| formula | case | method | remark | result |
|---|---|---|---|---|
| otherwise clean 2×1-reconstructed Si(001) under an in-plane strain of +3.0% | reaction PH2* → PH* + H* (decomposition of an adsorbed fragment; the group's H moves to a surface Si atom that is two bonds from its site, and its P atom bonds to a surface Si atom that is two bonds from its site) at the two atoms of one dimer (Si-PH2 and Si-H), A = 2.51 nm² per surface cell | r2SCAN+rVV10 | a bare dimer is flat rather than buckled in some state; a structure isn't fully relaxed; its electronic state is in doubt; on this stretched face a flat dimer may be lower | zero-point energy correction to the reaction energy 0.00 eV |
| β-Si$_3$N$_4$(0001) with 6.0 × 10¹⁴ NH$_2$/cm² and 6.0 × 10¹⁴ NH/cm² | etch step (*N)HfF3 + HF(g) → *NH + HfF4(g) (HF breaking the last Hf-N back bond; once the site has reacted with 2 HF; Hf in place of the reacting Si atom; the site also has a dative bond to *NH2), simulation cell of 1.50 nm² | r2SCAN+rVV10 | - | ZPE(separated products) − ZPE(separated reactants) 0.05 eV |
| Si$_{0.5}$Ge$_{0.5}$(100) (2×1) reconstruction with one Cl on each atom of the dimers | etch step H(g) → H (on its neighbour Si), with the surface's Ge-Si parted (the first reaction of H• near the Ge-Si dimer bond of (*Si)2(*SiCl)GeCl), bonded neighbors of one Si in the initial state: Cl (2.04 Å), Ge (2.38 Å), Ge (2.39 Å), Ge (2.46 Å), lateral cell area 1.22 nm² | r2SCAN+rVV10 | its electronic state is in doubt; one random arrangement of the alloy | ΔZPE of reaction (separated reactants → product) 0.21 eV |
| Zr$_2$Al$_2$O$_7$ glass | reaction Al-O + HF → Al-F + H-O of one molecule with one Al-O bond, at one 1.74 Å bond between the attacked Al (bonded to 4 O) and the leaving O (bonded to 2 Al and 1 Zr, at 115° and 129° to the bond), selected for its low transition state | r2SCAN+rVV10 | a learned potential made the glass; other bonds change too; the molecule splits at another bond first; the attacked bond doesn't fully break | ZPVE contribution to the reaction energy ΔE$_r$ (w.r.t. the gas-phase reactant and guest-free glass) 0.12 eV |
| amorphous Al2O3 | reaction Al-O + HBr → Al-Br + H-O of one molecule with one Al-O bond, at one 1.74 Å bond picked as typical, with the attacked Al bonded to 4 O, and the leaving O to 3 Al at angles of 114° and 116° to the bond | r2SCAN+rVV10 | a learned potential made the glass; other bonds change too; the attacked bond doesn't fully break | ZPVE contribution to the reaction energy ΔE$_r$ (w.r.t. the gas-phase reactant and guest-free glass) 0.18 eV |
| CaMgSi$_2$O$_6$ glass | reaction Si-O + H2O → Si-OH + H-O of one molecule with one Si-O bond, local environment of one typical 1.59 Å bond: 4 O around the attacked Si, 1 Si and 2 Ca around the leaving O, whose remaining bonds make 129° and 130° with that bond | r2SCAN+rVV10 | a learned potential made the glass; other bonds change too; the attacked bond doesn't fully break | ZPVE contribution to the reaction energy ΔE$_r$ (w.r.t. the gas-phase reactant and guest-free glass) 0.15 eV |
| Ir(111), with a quarter layer of O in fcc hollows (2×2) | etch step *Ir + *OH + HCl(g) → *Ir-Cl + H2O(g) (HCl turning OH into H2O; once the site has reacted with 1 HCl), surface area of 1.02 nm² per cell | r2SCAN+rVV10 | - | ΔE$_{ZPE}$ for the reaction, from isolated reactants to isolated products 0.06 eV |
| H-terminated Ge(100)-(2×1), one H per dimer atom | etch step (*Ge)2(*GeH)GeH + N2O(g) → (*Ge)(*GeH)GeH-O-*Ge + N2(g) (N2O inserting O into the Ge-Ge back bond), surface area of 1.28 nm² per cell | r2SCAN+rVV10 | other bonds change too | ΔE$_{ZPE}$ for the reaction, from isolated reactants to isolated products -0.06 eV |